First-principles data

Zr4AlN2 (space group Cmcm) by r2SCAN+rVV10 => modulus of rigidity (G) 102 GPa, Young modulus 255 GPa
Cd$_6$FeO$_8$ (space group I4/mmm) by r2SCAN => modulus of rigidity (G) 47 GPa, Young modulus 127 GPa
CsNbN$_2$ (space group Fd-3m) by r2SCAN => modulus of rigidity (G) 34 GPa, Young modulus 91 GPa
TiPdSi (space group Pnma) by r2SCAN => modulus of rigidity (G) 94 GPa, Young modulus 241 GPa
ordered Hf$_{2.5}$Zr$_{2.5}$Ga$_3$ (space group Amm2) by r2SCAN => modulus of rigidity (G) 76 GPa, Young modulus 188 GPa
CaNi$_4$B (space group P6/mmm) by r2SCAN => modulus of rigidity (G) 66 GPa, Young modulus 174 GPa
DyRhGa5 (space group P4/mmm) by r2SCAN => modulus of rigidity (G) 54 GPa, Young modulus 136 GPa
Mg$_2$AlO$_2$(BO$_3$) (space group Pbam), no spin by r2SCAN => modulus of rigidity (G) 96.8 GPa, Young modulus 245 GPa
ordered Bi$_2$Se$_{0.5}$S$_{2.5}$ (space group R-3m) by r2SCAN+rVV10 => modulus of rigidity (G) 21 GPa, Young modulus 53 GPa
FeSi$_{23}$O$_{48}$ (space group C2) by r2SCAN => modulus of rigidity (G) 41 GPa, Young modulus 91 GPa
Pd$_5$Cu$_2$Au$_5$ (space group C2/m) by r2SCAN => modulus of rigidity (G) 43 GPa, Young modulus 119 GPa
Ca2Cu2Sn3 (space group Cmcm) by r2SCAN => modulus of rigidity (G) 37 GPa, Young modulus 93 GPa